Simulation summary

tetragonal ZnF₂(100)/cubic SrS(100) by r2SCAN+rVV10 with HSE06 band edges → valence band offset (film relative to the substrate) -3.21 eV, conduction band offset (film relative to the substrate) -0.470 eV
cubic Pt(100) on monoclinic HfO₂(111), coincidence cell 2 by r2SCAN+rVV10 → minimum distance across the interface d_min 2.05 angstrom, interfacial dipole 0.800 eV
orthorhombic GeS(001) on monoclinic Ba₃As₁₄(010), coincidence cell 2 by r2SCAN+rVV10 → W_sep 0.429 J m⁻², minimum distance across the interface d_min 2.54 angstrom, interfacial dipole -0.100 eV
MoSTe on PdS2 by HSE06 with r2SCAN's spin-orbit shift → calculated energy gap of the bottom layer 2.21 eV, calculated energy gap of the top layer 1.49 eV
cubic Au(111)/orthorhombic K₂SO₄(100) by r2SCAN+rVV10 with HSE06 band edges (remark: this method failed a lab check: a barrier's change between two metals on one substrate) → φBn 5.33 eV, φBp 2.25 eV
P-3m1 Ho2O2Se(01-11) on P-421m BaSe3(001) by r2SCAN+rVV10 with HSE06 band edges (remark: 4f levels left out) → valence band offset (film relative to the substrate) 0.802 eV, conduction band offset (film relative to the substrate) 1.91 eV
orthorhombic Pd₇Se₄(010) on orthorhombic TiSi(110) by r2SCAN+rVV10 → W_sep 2.61 J m⁻², minimum distance across the interface d_min 2.27 angstrom, work function difference (film minus the substrate) 1.03 eV
hexagonal Pd₂Si(0001) on hexagonal Ti₂AlN(0001) by r2SCAN+rVV10 → W_sep 4.65 J m⁻², minimum distance across the interface d_min 2.56 angstrom, work function difference (film minus the substrate) -0.184 eV